Computed values

Formula & Case & Functional & Distance from Sr to O (the 3 nearest O) [Å] & Stretching force constant between Sr and O (the 3 nearest O) [eV/Å²] & Distance from Sr to O (the 4th nearest O) [Å] & Stretching force constant between Sr and O (the 4th nearest O) [eV/Å²] \\
\hline
ZnO & substitutional Sr impurity at the Zn site, charge state q = 0 & r2SCAN meta-GGA & 2.31 & 6.8 & 2.34 & 5.7 \\